Simulation summary

In2RhY6 (P-62m), neutral interstitial xenon atom (Xe_i), 27-atom cell by DFT-HSE06 → DOS near EF (about ±0.4 eV) 0.786 states/eV per atom
Cu3Zn (I4/mmm), Ga substituting for Zn, 1 in 9 by DFT-r2SCAN → DOS near EF (about ±0.4 eV) 0.274 states/eV per atom
NbRh (P2/m) by AM05 → DOS near EF (about ±0.4 eV) 0.976 states/eV per atom
gamma-titanium monoaluminide, cobalt-for-aluminum substitution (Co_Al), 1 in 16 by optPBE-vdW → DOS near EF (about ±0.4 eV) 0.922 states/eV per atom, electron spin polarization in an energy window around EF 0.63 %, net magnetic moment of the simulation cell (spin only) 0.923 Bohr magnetons, largest atomic spin magnetic moment 0.712 Bohr magnetons
P3Te4Y8Zn (R-3m), neutral phosphorus self-interstitial (P_i), 32-atom cell by r2SCAN+SOC → DOS near EF (about ±0.4 eV) 0.395 states/eV per atom
L21 Co2GeMn, cadmium-for-manganese substitution (Cd_Mn), 25% Cd by WC → DOS near EF (about ±0.4 eV) 0.504 states/eV per atom, electron spin polarization in an energy window around EF 41.63 %, net magnetic moment of the simulation cell (spin only) 15.05 Bohr magnetons, largest atomic spin magnetic moment 2.778 Bohr magnetons
Au2CuSn3 (Cmcm), platinum-for-gold substitution (Pt_Au), 25% Pt by DFT-HSE06 → DOS near EF (about ±0.4 eV) 0.320 states/eV per atom
Te8V9 (P1) by DFT-r2SCAN → DOS near EF (about ±0.4 eV) 0.612 states/eV per atom
AlB8Ta3 (P6/mmm), titanium-for-tantalum substitution (Ti_Ta) (site 1 of 2), 1 in 12 by DFT-r2SCAN → DOS near EF (about ±0.4 eV) 0.235 states/eV per atom
N2TiZr (P4mm) by DFT-HSE06 → DOS near EF (about ±0.4 eV) 0.323 states/eV per atom
AgAuBa2Sb2 (P-6m2), silicon-for-antimony substitution (Si_Sb) (next to 3 Ag), 1 in 8 by HSEsol → DOS near EF (about ±0.4 eV) 0.168 states/eV per atom
In3NiRh2Y3 (P31m), lutetium-for-yttrium substitution (Lu_Y), 1 in 9 by r2SCAN+rVV10 → DOS near EF (about ±0.4 eV) 0.604 states/eV per atom
RuRh (P-3m1), Pt substituting for Rh (next to 12 Rh), 25% Pt by AM05 → DOS near EF (about ±0.4 eV) 1.168 states/eV per atom
Mg2RuGa3 (R-3m), Al substituting for Ga, 1 in 12 by optPBE-vdW → DOS near EF (about ±0.4 eV) 0.399 states/eV per atom
Ta2WS6 (C2/m) by SG4 → DOS near EF (about ±0.4 eV) 0.322 states/eV per atom
Co5Si3U (P4/mmm) by PBEsol+SOC (remark: doubtful) → DOS near EF (about ±0.4 eV) 1.544 states/eV per atom, largest atomic spin magnetic moment 1.100 Bohr magnetons, maximum absolute local orbital moment 0.096 Bohr magnetons